DFT results

According to r2SCAN, K substituting for Ba (13-fold site) in Ba5GaSi2 (Fmmm) (1 in 20) has a lattice constant a of 11.99 Å, a cell length b of 12.09 Å, a c of 17.14 Å, a mean distance between the dopant and its 13 nearest neighbours of 4.007 Å and a per-atom volume change ΔV/V_0 of -0.245 %.
At the r2SCAN+SOC level, a neutral Ti vacancy in ZrTi2V3C6 (P-1) (24-atom cell, from the pure elements) (remark: doubtful: it includes the strain energy of another functional's geometry) shows an energy of formation of 6.89 eV.
At the PBEsol level, TiAg2 (P6/mmm) shows a bulk modulus K of 131 GPa.
At the HSE06 level, the (010) surface of AgGaO2 (Pna21) (7.1 Å film) shows an ionization potential of 6.83 eV.
According to r2SCAN-L, the neutral sulfur self-interstitial in ZrSn3S7Se (P3m1) (36-atom cell, from the pure elements) (remark: doubtful: it includes the strain energy of another functional's geometry) has an energy of formation of 1.47 eV.
According to MACE-MPA-0 (machine-learned potential), Ca7Pd2Au2 (Imm2) has a Hill-averaged shear modulus G_H of 14.07 GPa, a Young's modulus (Voigt–Reuss–Hill average) of 37.15 GPa, a Poisson's ratio (Hill) of 0.320, a polycrystalline P-wave velocity of 3.353 km s⁻¹, a v_t (polycrystal) of 1.725 km s⁻¹ and a θ_D from elastic constants of 188.7 K.
According to r2SCAN, a (001)-oriented surface of VMo4 (C2/m) (8.0 Å film) has an E_vac − E_F of 3.96 eV.
According to r2SCAN, IrP2 (P21/c) has an onset of the high-absorption region (α ≥ 10/μm) of 2.011 eV, a reflectivity R(λ = 589 nm) of 42.33 %, a refractive index at 589 nm of 4.643, a k at 589 nm of 0.604, a refractive index at 193 nm of 2.143 and a k at 193 nm of 2.606.
According to PET-OMAD-S (machine-learned potential), Ti2GaGe3 (Amm2) has a Hill-averaged shear modulus G_H of 76.52 GPa, a Young's modulus (Voigt–Reuss–Hill average) of 187.4 GPa, a Poisson's ratio (Hill) of 0.225, a polycrystalline P-wave velocity of 5.615 km s⁻¹, a v_t (polycrystal) of 3.347 km s⁻¹ and a θ_D from elastic constants of 442.1 K.
According to HSE06, the (010) surface of InSb2Se (P-1) (7.0 Å film) has a calculated energy gap of 1.55 eV.
At the PBEsol level, the (100) surface of KNaLaNbO5 (P4/nmm) (8.6 Å film) shows a surface energy γ of 0.81 J m-2.
At the PBEsol level, Cu substituting for Ni in half-Heusler NiMnSb (F-43m) (1 in 8) shows a substitution energy E_sub of 0.89 eV.
At the PBEsol+SOC level, RbKMn2Cl6 (Cmmm) (remark: doubtful: it includes the strain energy of another functional's geometry) shows a ΔE_mix vs. P4/mbm KMnCl3 and P4/mbm RbMnCl3 of 2.229 meV per atom.
At the MACE-MPA-0 (machine-learned potential) level, PbHg3Se4 (I-42m) shows a Γ-point frequency of the computational cell's topmost phonon branch of 134.4 1/cm.
According to PBEsol, a (11-20)-oriented surface of SrBeAsH (P3m1) (5.9 Å film) has an ionization potential of 4.15 eV.
At the r2SCAN+D3(BJ) level, S substituting for P in BaPd2P4 (I4/mmm) (1 in 16) shows an electronic density of states near the Fermi level (within about 0.4 eV) of 0.249 states/eV per atom.